Computed values

wurtzite AlN (P6_3mc, #186), aluminum-site chromium, charge +2, spin 1/2, about Cs symmetry, nucleus: Al with 4 N at 1.87 to 1.97 Å, 3.12 Å from the atom with the most spin, mean of 2 alike by r²SCAN on HSE06 geometries => ²⁷Al C_Q 7.85 MHz, local spin population from Voronoi analysis 0.005 electrons